* rearranged form of bare β-Si3N4(0001), one impact of a neutral 25 eV Ar atom, incident along the normal, on a line that passes 0.67 Å from N 0.5 Å below the top and 1.64 Å from Si 0.9 Å below the top, slab at 0 K, depths below the host's highest atom, negative above it: r2SCAN molecular dynamics (remark: one trajectory, not a mean) total kinetic energy of the slab atoms after 1.2 fs 0.00 eV, total kinetic energy of the slab atoms after 7.1 fs 0.00 eV, total kinetic energy of the slab atoms after 13.1 fs 0.09 eV, total kinetic energy of the slab atoms after 19.7 fs 2.16 eV, total kinetic energy of the slab atoms after 21.2 fs 3.29 eV, total kinetic energy of the slab atoms after 29.4 fs 8.22 eV
* cubic ordered Ga₀.₇₅Al₀.₂₅P (#215), strontium-for-aluminum substitution (SrAl), an ordered alloy: HSE06 (remark: a charge may not be stable; not checked against measurements) maximum stable charge state 1 e
* quartz-type germania, hafnium-vacancy pair (HfGe–VO), charge +1, spin 1/2, about C1 symmetry, nucleus: Hf with 5 O at 1.88 to 2.40 Å, part of the defect, 4.49 Å from the atom with the most spin: HSE06 (remark: this charge is never the stable one; the isotropic part lacks core polarization) hafnium-177 hyperfine interaction tensor eigenvalue closest to zero 0.09 MHz, ¹⁷⁷Hf principal hyperfine coupling constant (middle by magnitude) 0.09 MHz, largest-magnitude principal value of the ¹⁷⁷Hf hyperfine tensor 0.14 MHz
* rutile titanium dioxide (#136), platinum-for-titanium substitution (PtTi), net spin 1 μB at charge -1 and 0 μB at charge -2: HISS (remark: the spin is unsure; a lower electronic state was found; depends on the cell's size; such values missed their lab check) reorganisation energy λ for q = -1, starting at the q = -2 equilibrium geometry 0.54 eV, Huang–Rhys factor S for relaxation in charge state -1 from the geometry of charge state -2 7.5, effective mode energy in charge state -1, one-dimensional -1/-2 configuration coordinate 58 meV, reorganisation energy λ for q = -2, starting at the q = -1 equilibrium geometry 0.45 eV, Huang–Rhys factor S for relaxation in charge state -2 from the geometry of charge state -1 6.3, effective mode energy in charge state -2, one-dimensional -1/-2 configuration coordinate 53 meV
* amorphous indium gallium oxide with an atomic In:Ga ratio of 1:2, Ga atom (bonded to 5 O; 3.42 Å from the defect) at interstitial H (charge -1; as H on metal; nearest metals Ga at 1.7 Å, Ga at 1.9 Å, In at 3.3 Å, Ga at 3.4 Å and Ga at 3.4 Å): r2SCAN (remark: such values missed their lab check; a learned potential made the glass; usually not the lowest form at this charge) nuclear quadrupole coupling constant C_Q of ⁷¹Ga -24.9 MHz, EFG tensor asymmetry 0.27
* initial complex of Sn(CH₃)₄ with AlCl₃ on the gas-phase ligand-exchange pathway to Sn(CH₃)₃Cl + Al(CH₃)Cl₂, singlet: ωB97X-D3(BJ) r(Sn–C) of the scissile bond 2.19 Å, Sn–C Mayer BO (bond cleaved in the reaction) 0.80, r(Al–Cl) of the scissile bond 2.10 Å, Al–Cl Mayer BO (bond cleaved in the reaction) 1.17, tin–chlorine distance for the bond that the reaction forms 5.27 Å, Sn–Cl Mayer BO (bond made in the reaction) 0.00
* conversion of aqueous [Hg(C₂H₅NO₂)(OH)]⁺ and H₂O into [Hg(C₂H₄NO₂)(OH)(H₂O)] and H⁺, ligand, in any protonation state: glycinate: DLPNO-CCSD(T)/CBS//B3LYP-D4 plus ωB97M-V/SMD solvation with no outer waters and a literature proton hydration energy (remark: the same calculation in ωB97M-V/SMD missed its lab check; the method's mean absolute error on like measurements is 4.4 log units) pKa (25 °C) 3.7
* 4H-SiC (P63mc), B on C's site next to interstitial H, on the quasi-cubic site of C, net spin 1 μB at charge -1 and 0 μB at charge -2: HSE06 (remark: one charge is never the lowest (negative U); the pair isn't bound at some charges; other motions may carry the capture; the carrier moves to other atoms on the way, and a lower barrier may exist; one vibration describes it poorly; from an extrapolated curve; such barriers missed their lab check, and real ones can be far lower) activation barrier for capture of a hole at charge -2, Marcus model 0.17 eV